Simulation summary

Q: What does r2SCAN+U give for VEuF₆ [#148]?
A: The PDOS(E_F) of europium 5d orbitals per eV per atom of Eu is 0.017, the PDOS(E_F) of europium 4f orbitals per eV per atom of Eu is 2.79, the PDOS(E_F) of vanadium 3d orbitals per eV per atom of V is 1.53 and the PDOS(E_F) of fluorine 2p orbitals per eV per atom of F is 0.083.

Task: estimate the r2SCAN result for Ag8Te3Se [P1].
Answer: elastic stiffness constant C45 -1.8 GPa, elastic stiffness constant C46 0.1 GPa and elastic stiffness constant C56 0.4 GPa

Q: What does r2SCAN give for Tl₂PtC₄N₄ [#14]?
A: The splitting of the top two valence bands is 0.00 eV.

Task: estimate the r2SCAN result for PdZr₂C [#63].
Answer: unscreened free-carrier plasma energy ħω_p 2.85 eV, minimum unscreened plasma energy over polarizations 2.10 eV, lowest bulk plasmon energy 14.42 eV, solar absorptance of an opaque sample 47 %, T_lum (film thickness 10 nm) 29 % and spectral width of the hyperbolic regime 0.00 eV